Calculated properties

| Formula | Space group | System | Theory | Remark | Result |
|---|---|---|---|---|---|
| 1T-HfS2 | P-3m1 | Cu on Hf's site | HSE06 | - | distance from the Cu atom to its nearest neighbour, S (charge -3) 2.29 Å; displacement of the Cu atom from the lattice site (charge -3) 0.77 Å |
| a 5-layer stack of H-MoTe2 in AbA BcB AbA CaC AbA stacking | - | sites lettered from the bottom, anions in capitals | LDA | not checked against measurements | valence band maximum relative to the vacuum above -4.972 eV; conduction band minimum relative to the vacuum above -4.230 eV |
| α-cristobalite SiO2(101) with 4.9 single silanols per nm² | - | band of the Si-O stretch of OH bonded to Si (mixed with the motion of the slab's own bonds; the higher in wavenumber of 2 such; one mode per cell) at the reacting site after the step O-HfI3* + H2S → O-HfI2(SH)* + HI (earlier: HfI4 binds at O-H and loses I as HI), 1.6 nm² cell | PBEsol | not checked against measurements; the product may have lower forms | infrared intensity (per cell, field normal to the surface) 0.2 km/mol |
| Mg/Sn co-doped rocksalt AlN with 25% Mg and 25% Sn on the cation sites | - | σ = 0, single SQS configuration, Al24Mg12Sn12N48 | r2SCAN+rVV10 | - | effective coordination number of Al 5.7; mean bond length of Al 2.069 Å; effective coordination number of Sn 5.9; mean bond length of Sn 2.152 Å; effective coordination number of Mg 5.8; mean bond length of Mg 2.184 Å |
| luzonite Ga0.75Al0.25As | P-43m | Au-on-Al substitution (AuAl), alloy with an ordered atomic arrangement | r2SCAN | - | Bader charge of the Au atom (defect charge -1) -0.27 e; Bader charge of the Au atom (defect charge -2) -0.33 e |
| amorphous 3:2:1 indium-gallium-zinc oxide | - | In atom (bonded to 6 O; 2.77 Å from the defect) at an O vacancy with one H 2.0 Å away (charge -1; as H on metal; the missing O was bonded to 3 In and 1 Ga; the metals nearest to the vacant site are Ga at 1.8 Å, In at 1.8 Å, In at 2.2 Å, In at 2.4 Å and Ga at 3.8 Å) | r2SCAN | such values missed their lab check, which had only other elements; a learned potential made the glass; it may ionize in a larger cell; metals trap two of the electrons, and in HSE06 such forms are almost never as stable as charge +1 | quadrupole coupling C_Q of ¹¹⁵In 154 MHz; field-gradient asymmetry η 0.75 |
| reaction Ta(cyclo[CCHCHCHCH])(CO)4* → Ta(CO)4* + cyclo[CCHCHCHCH]* on N-terminated ε-TaN(10-11) | - | - | harmonic transition-state theory on RPBE//rev-vdW-DF2 | an adsorbate's ring lies on the surface, and has nearly left its metal | log10 of the forward rate constant in s⁻¹ (200 °C) 7.2; log10 of the forward rate constant in s⁻¹ (300 °C) 8.1; log10 of the forward rate constant in s⁻¹ (400 °C) 8.8 |
| bilayer of MoSiGeN4 (N-Si-N-Mo-N-Ge-N from the bottom) on MoSi2N4 in AbBcBbA CbBaBbC stacking | - | stacking written from the bottom layer up, anion sites capitalized, lattice mismatch fully accommodated by strain | r2SCAN+rVV10 | not checked against measurements | calculated band gap 1.66 eV |